Simulation summary

The (100) face of monoclinic Co2Ge3O8 in C2/m (thickness t = 4.8 Å) was studied in r2SCAN, where its maximum local spin moment equals 2.457 μ_B. The (010) face of monoclinic IrBa3O6 in C2/m (thickness t = 12.0 Å) was studied in HSE06 (remark: not the ground state), where its maximum local spin moment equals 1.451 μ_B. The (11-20) face of rhombohedral OsCoF6 in R-3 (thickness t = 10.4 Å) was studied in PBEsol, where its maximum local spin moment equals 2.602 μ_B. Lu_Sr in scheelite strontium tungsten oxide (dopant: Lu, 25%) was studied in PBEsol+SOC (remark: doubtful: differences from other cells or methods may come from unequal k-meshes, smearings or other settings), where its maximum local spin moment equals 0.475 μ_B. Cs2KMoBr3Cl3 in Fmm2 was studied in DD-r²SCANH, where its maximum local spin moment equals 2.587 μ_B. A (010) slab of VCa2O4 (thickness ≈ 14 Å, indices referred to the ordered cell) was studied in BEEF-vdW, where its maximum local spin moment equals 0.990 μ_B. The (100) face of tetragonal UOS (uranium(IV) oxysulfide) in P4/nmm (thickness t = 5.6 Å) was studied in r2SCAN (remark: doubtful: the cell isn't fully relaxed), where its maximum local spin moment equals 1.878 μ_B. β-Al9Mn3Si was studied in r2SCAN (remark: doubtful: the moment doesn't fit the electron count, so bands are partly filled on this k-mesh), where its maximum local spin moment equals 1.975 μ_B.